NbMoN2 (space group P-31m) was studied in vdW-DF-cx (remark: doubtful: it includes the strain energy of another functional's geometry), where its ΔH$_{mix}$ relative to MoN (P63/mmc) and NbN (P63/mmc) equals -16.23 meV/atom.